Calculations on monoclinic NbCrO5 [C2] with r²SCAN+U+rVV10 yield a ρ_calc of 4.36 g/cm3 and an energy above the lowest-energy combination of other phases of 71 meV/atom. Calculations on LiZn2ScS4 [P3m1] with r²SCAN+rVV10 yield a calculated energy band gap of 1.88 eV. With DFT (r2SCAN), we obtain for a neutral Co vacancy in ZrCoGe [P-62m] (Co-rich) a ΔEf of 1.47 eV. With DFT (r2SCAN), we obtain for monoclinic In7Si [P2_1/m] an electronic density of states at the Fermi level N(EF) of 0.35 per eV per atom. Calculations on KFe2OF5 [P4/mmm] with r²SCAN+U yield a net magnetic moment per magnetic atom with unconstrained spin directions of 0.00 μ_B. With hybrid DFT (HSE06), we obtain for monoclinic CoGeS3 [Cc] a calculated smallest valence-to-conduction band separation at the same k-point of 2.43 eV. With DFT (r2SCAN), we obtain for Co3RhSi2 [P-3m1] a maximum atomic magnetic moment μ_max of 1.61 μ_B, a μ0M of 0.71 T, an unsigned degree of spin polarisation at EF of 21 % and an energy change from FM to the most stable non-FM ordering of 29 meV per magnetic atom. With r²SCAN+U, we obtain for tetragonal ferrous oxide [I-4m2] a shear modulus of elasticity of 29 GPa and an elastic modulus (E) of 81 GPa. As measured, FeO (cubic, Fm-3m) has a shear modulus of 46.8 GPa (single crystal, isotropic average, zero-pressure intercept of linear fit below 4.7 GPa, GHz ultrasonic interferometry). Calculations on monoclinic MnMoC [P2_1/c] with DFT-PBEsol yield a ρ_calc of 8.30 g/cm3, an energy above the lowest-energy combination of other phases of 92 meV/atom and an electronic density of states at the Fermi level N(EF) of 0.68 per eV per atom. With DFT-PBEsol, we obtain for trigonal GaZnMn6Nb4 [P-3m1] a bulk modulus K of 225 GPa. With DFT (r2SCAN), we obtain for double perovskite OsNd2LiO6 a formation energy of -2.67 eV per atom. Calculations on orthorhombic TiAl2S4 [Pnma] with HSE06+D3 yield a maximum atomic magnetic moment μ_max of 1.42 μ_B, a μ0M of 0.00 T and an energy change from FM to the most stable non-FM ordering of -18 meV per magnetic atom. Calculations on tetragonal GaMnB [I4/mmm] with DFT (r2SCAN) yield a magnetization M of 0.00 μ_B/atom. With r²SCAN+rVV10, we obtain for trigonal Mo3GaSe3 [P-3] a bulk modulus K of 45 GPa. Calculations on tetragonal InPd11Ni4 [I4/mmm] with DFT (r2SCAN) yield a shear modulus of elasticity of 61 GPa and an elastic modulus (E) of 164 GPa. Calculations on a (0001)-oriented surface of trigonal MnCuLiSe2 [P3m1] with DFT (r2SCAN) (remark: may be polar) yield a surface energy of 0.37 J m-2. Calculations on rutile iron dioxide with revTPSS yield a formation energy of -1.24 eV per atom. Calculations on hexagonal Ti5Si3C [P6_3/mcm] with DFT (r2SCAN) yield a shear modulus of elasticity of 120 GPa and an elastic modulus (E) of 287 GPa. Calculations on monoclinic Tl5Au2Tc [P2_1/m] with DFT (r2SCAN) yield a formation energy of 0.00 eV per atom. With DFT-PBEsol, we obtain for hexagonal IrCr8C7 [P-6m2] a calculated energy band gap of 0.00 eV. Calculations on Ta2Nb4C5 [C2/m] with DFT (r2SCAN) yield a bulk modulus K of 259 GPa. With DFT (r2SCAN), we obtain for tetragonal VGa2CuN4 [I-42m] a formation energy of -0.52 eV per atom. With DFT (r2SCAN), we obtain for triclinic RuInSrO5 [P-1] a maximum atomic magnetic moment μ_max of 1.49 μ_B, a μ0M of 0.00 T and an energy change from FM to the most stable non-FM ordering of -43 meV per magnetic atom. With r²SCAN+rVV10, we obtain for triclinic RuZrF8 [P-1] (NSP calculation) a mean atomic volume of 13.1 Å³ per atom.